Simulation summary

We ran r²SCAN on HSE06 geometries on interstitial Si (Si_i) in 3C-SiC (3C polytype, q = +3, S = 1/2, near-C3v symmetry) (remark: the cell is far too small for this state) and found that its combined contribution of all carbon atoms to the net spin magnetisation is 0.23 electrons and its combined contribution of all silicon atoms to the net spin magnetisation is 0.77 electrons.

When a S–Mg defect pair (SC–MgC) in diamond (C) (q = +1, S = 1/2, approximately C_3v symmetry) is calculated with HSE06 hybrid DFT, the combined contribution of all carbon atoms to the net spin magnetisation is 0.84 electrons, the combined contribution of all magnesium atoms to the net spin magnetisation is 0.06 electrons and the combined contribution of all sulfur atoms to the net spin magnetisation is 0.10 electrons.